Simulation summary

With DFT-HSE06, we obtain for Sr₃Ta₆Si₄O₂₆ [P6̄2m] a calculated bandgap of 4.70 eV.
Calculations on RbPt₂S₃ [R3̄m] with DFT-HSE06 yield a calculated bandgap of 2.25 eV.
Calculations on CoFeO(PO₄) [Pnma] with r2SCAN+U yield a calculated bandgap of 2.32 eV.
Calculations on Fe₂Al₄O₉ [P3̄c1] with DFT-HSE06 yield a calculated bandgap of 3.87 eV.
Calculations on Au₂SiTe₂Se [Imm2] with r2SCAN+rVV10 yield a calculated bandgap of 0.00 eV.
Calculations on ZnIn₄P₄S [R3m] with G0W0 with spin-orbit coupling yield a calculated bandgap of 1.37 eV.
Calculations on Li2SiO3 [Cmc21] with an optimally tuned hybrid yield a calculated bandgap of 9.31 eV.
With DD-RSH-CAM, we obtain for burnt lime a calculated bandgap of 7.06 eV. Experiment gives it a band gap of 7.09 eV (rock-salt).
Calculations on Sr2FePdO6 [R-3] with r2SCAN+U yield a calculated bandgap of 0.00 eV.
Calculations on Zn₂GaO₂N [Cmc2₁] with r2SCANh yield a calculated bandgap of 2.19 eV.
With r2SCAN+rVV10, we obtain for HfCd [P4/nmm] a calculated bandgap of 0.00 eV.
Calculations on ordered Hf₀.₂₅Zr₀.₇₅O₂ [I4̄2m] with DFT-HSE06 yield a calculated bandgap of 5.83 eV.